First-principles data

At the HSE06@PBE level, a neutral P-on-As antisite (site 2 of 4) in Al4PAs3 [Cm] (32-atom cell) shows a calculated energy gap between occupied and unoccupied states of 2.009 eV.
According to PBEsol, a neutral S interstitial in ZrSiS [P4/nmm] (24-atom cell) has a calculated energy gap between occupied and unoccupied states of 0.000 eV.
According to r2SCAN, a N-for-O substitution (2-fold site) in O2 Ti1 [Pnma] (1 out of 16) has a calculated energy gap between occupied and unoccupied states of 1.234 eV.
According to r²SCANh, a Si-for-Sb substitution in Bi2 Sb2 Sn1 Te7 [P3̄m1] (16.7% Si doping) (remark: doubtful: the step to a band edge, which was taken from another method's bands, may not hold here) has a calculated energy gap between occupied and unoccupied states of 0.000 eV.
At the PBE0 level, the neutral Nb vacancy (site 4 of 4) in Nb2 P3 Ta1 [Cm] (periodic cell with 36 atoms) shows a calculated energy gap between occupied and unoccupied states of 0.000 eV.
At the PBEsol level, a Zn-for-In substitution in CuPt-ordered InGaSb₂ (biaxial ε∥ = -1.5% in (0001) ({111} in cubic indices), 14.3% Zn) shows a calculated energy gap between occupied and unoccupied states of 0.000 eV.
At the LDA level, a P-for-S substitution in S3 Sn2 Te1 [R3̄m] (1 out of 12) shows a calculated energy gap between occupied and unoccupied states of 0.000 eV.
According to PBE0, N substituting for O (site 3 of 6) in Ta3NbO10 [Amm2] (1 in 20) has a calculated energy gap between occupied and unoccupied states of 3.084 eV, a total magnetization of the cell of 1 μB and a maximum local spin moment of 0.593 μB.
At the PBE level, luzonite-type In3GaAs4 [P-43m] shows a calculated energy gap between occupied and unoccupied states of 0.134 eV.
At the SCAN level, the neutral Fe vacancy in Bi1 Fe1 O6 Sc2 [R3] (periodic cell with 40 atoms) shows a calculated energy gap between occupied and unoccupied states of 0.000 eV.
According to HSEsol, Cu2 S4 Sn1 Zn1 [I4̄2m] has a calculated energy gap between occupied and unoccupied states of 0.941 eV.
At the GFN1-xTB (tight binding) level, a neutral vacancy in Si-III (periodic cell with 32 atoms) shows a calculated energy gap between occupied and unoccupied states of 0.000 eV.
At the LDA level, Cl substituting for Se (site 1 of 2) in Cd3Hg3Se2Te4 [P1] (1 in 4) shows a calculated energy gap between occupied and unoccupied states of 0.000 eV.
At the LDA level, the neutral S vacancy (site 4 of 4) in Mo1 S1 Se1 [P3m1] (periodic cell with 36 atoms) shows a calculated energy gap between occupied and unoccupied states of 0.112 eV.
At the PBE level, a Sn-for-In substitution in Al1 In1 N3 Sc1 [P3m1] (1 out of 4) shows a calculated energy gap between occupied and unoccupied states of 0.000 eV.
At the PBEsol level, Al1 As2 B3 P2 [R3m] shows a calculated energy gap between occupied and unoccupied states of 0.111 eV.
According to rev-vdW-DF2, a neutral W interstitial in WMoSe2Te2 [P3m1] (under +2.25% of biaxial strain in the (0001) plane, 24-atom cell) has a calculated energy gap between occupied and unoccupied states of 0.000 eV.
At the LDA level, a Sb-for-Zn substitution (site 2 of 6) in S5 Te1 Zn6 [P3m1] (1 out of 18) shows a calculated energy gap between occupied and unoccupied states of 0.061 eV.
According to PBE, an As-for-Ge substitution (site 5 of 7) in Ge7 Si4 Sn3 [Cm] (14.3% As doping) has a calculated energy gap between occupied and unoccupied states of 0.000 eV.
According to HSEsol, Ge1 S2 Sb2 Te2 [R3m] has a calculated energy gap between occupied and unoccupied states of 0.105 eV.
At the PBEsol+D3 level, a neutral P vacancy (site 4 of 6) in InGa3Al2P6 [P3m1] (36-atom cell) shows a calculated energy gap between occupied and unoccupied states of 0.000 eV.
At the HSE06 level, ZrGeTe [P4/nmm] shows a calculated energy gap between occupied and unoccupied states of 0.059 eV.
At the PBE level, Cu1 Ga1 Se2 [P4̄m2] shows a calculated energy gap between occupied and unoccupied states of 0.000 eV.
According to PBE+D3(BJ), the neutral Se vacancy (site 1 of 2) in Ga4 S1 Se2 Te1 [P3m1] (periodic cell with 32 atoms) has a calculated energy gap between occupied and unoccupied states of 0.000 eV.
At the PBEsol level, a neutral H interstitial in Cu2O [Pn-3m] (24-atom cell) shows a calculated energy gap between occupied and unoccupied states of 0.000 eV.
According to PBEsol, a neutral Li interstitial defect in cubic GaSb (periodic cell with 32 atoms) has a calculated energy gap between occupied and unoccupied states of 0.000 eV.
According to LDA, Al substituting for Sn (next to 3 S and 3 Se) in TiSn2S4Se2 [P3m1] (25% Al) has a calculated energy gap between occupied and unoccupied states of 0.000 eV.
According to r²SCAN+rVV10, a neutral Bi-on-Sb antisite (site 2 of 3) in Bi1 Sb3 Se2 Te4 [Cm] (periodic cell with 30 atoms) has a calculated energy gap between occupied and unoccupied states of 0.104 eV.
According to r2SCAN, a neutral Si vacancy (site 6 of 6) in SiGe [Cm] (36-atom cell) has a calculated energy gap between occupied and unoccupied states of 0.000 eV.
At the LDA (VWN) level, rhombohedral Bi2Se3 [R-3m] (under -1% of biaxial strain in the (0001) plane) shows a calculated energy gap between occupied and unoccupied states of 0.076 eV.
At the LDA level, I substituting for Te (site 4 of 5) in SnGe4Te5 [R3m] (6.67% I) shows a calculated energy gap between occupied and unoccupied states of 0.000 eV.
At the RPBE level, Zn substituting for Mn in NaMnO2 [P2/c] (1 in 8) shows a calculated energy gap between occupied and unoccupied states of 0.208 eV.